Calculated properties

Cd₂FeO₆Sb [R3] was studied in r²SCAN+U shifted to the HSE06 gap, where its refractive index at 589 nm (across c) equals 2.14 and its refractive index at 589 nm (along c) equals 2.08.

Within r²SCAN, S₄Sc₂Y [Cmcm] is found to have a permittivity at 633 nm (ε1) of 3.8 and a permittivity at 633 nm (ε2) of 0.99.